Calculations on Al5CuHf (P4/mmm) with PBEsol yield a phonon-limited resistivity at 300 K of 19.1 μΩ cm.